DFT results

crystal; space group; system; theory; remark; result
bare Rh(111); -; "surface Rh atom (bonded to H and 9 Rh; level with the adsorbate-free surface's top heavy atom; one of 4 alike) beside reacted Si2H6 (split into H2Si2 (on Rh) and 4 × H (on Rh)), coverage 1.01 per nm²"; r2SCAN on r2SCAN+rVV10 geometries; other products may be lower; "ground-state Bader charge of Rh 0.01 e; Bader charge of Rh with the core hole (hole charge included) -0.12 e; initial-state ΔBE(Rh 3d5/2) range across like atoms (max − min) 0.07 eV"
one Rh atom on free-standing monolayer 1T-PtSe2 with one Se vacancy in the upper face; -; where it lands from below; r2SCAN+rVV10; -; "atoms-in-molecules (AIM) charge on Rh 0.24 e; Hirshfeld magnetic moment of Rh 0.81 Bohr magnetons; total magnetic moment 1 Bohr magnetons; d_min(Rh–Se) 2.32 angstrom; d_min(Rh–Pt) 2.69 angstrom"
interstitial Rh in amorphous Si3N4; -; charge state +1, averaged over cells; r²SCAN; a learned potential made the glass; "atoms-in-molecules charge of Rh at the migration TS 0.12 e; total magnetic moment at the transition state of migration 0 Bohr magnetons; d_min(Rh–X), X = any atom, migration saddle point 1.99 angstrom; E_strain of the glass (transition state of migration) 3.41 eV"
Pt; Fm-3m; substitutional Rh on the Pt site at the maximum of the generalized stacking fault energy (GSFE) curve for 1/6[11-2] slip on the (111) plane; r²SCAN; -; "Q_Bader(Rh), site nearest the fault plane 0.28 e; distance between rhodium and its closest atom, for Rh on the site nearest the fault plane 2.768 angstrom; Bader charge of Rh far from the fault 0.28 e; distance between Rh and its closest neighboring atom, far from the fault 2.767 angstrom; ΔV_rel at a site remote from the fault plane -1.5 Å3"